DFT results

| formula | symmetry | case | theory | remark | result |
|---|---|---|---|---|---|
| wurtzite aluminium nitride | - | S$_{\mathrm{N}}$–Zn$_{\mathrm{Al}}$ center, energetically preferred configuration in each charge state | DFT-HSE06 | not checked against measurements | lowest principal value of the elastic dipole (positive if it expands the crystal) (charge 0) 18.6 eV; middle principal value of the elastic dipole (positive if it expands the crystal) (charge 0) 20.1 eV; highest principal value of the elastic dipole (positive if it expands the crystal) (charge 0) 20.3 eV |
| a-InZnO (In:Zn = 1:2) | - | O atom (neighbours In at 2.06 Å (which has 5 O), In at 2.08 Å (4 O), In at 2.09 Å (5 O)), defect-free, melt-quenched sample 2, broadened by 1 eV, energy scale aligned to the experimental peak of ZnO | LAK with a full core hole on r2SCAN geometries | not checked against measurements; a learned potential made the glass | peak cross-section of the O K-edge absorption (1st of 3 peaks) 1.01 Mb; peak cross-section of the O K-edge absorption (2nd of 3 peaks) 0.82 Mb; peak cross-section of the O K-edge absorption (3rd of 3 peaks) 0.35 Mb |
| a single Ti adatom on Mo(110) under 3% of biaxial tension | - | - | r2SCAN+rVV10 | - | distance to the nearest Mo atom (at its lowest site) 2.52 Å; height above the clean surface's outermost atom (at its lowest site) 1.92 Å; Bader charge (at its lowest site) 0.72 e; magnitude of its Hirshfeld spin moment (at its lowest site) 1.16 μB |
| aluminium | Fm$\bar{3}$m, No. 225 | random distribution of Ni on the Al sublattice, concentration of 12.0 per 100 host sites | DFT-PBEsol | - | shortest distance from Ni to the nearest Ni 2.78 Å; shortest distance from Ni to the nearest Al 2.44 Å; shortest distance from Al to the nearest Al 2.57 Å |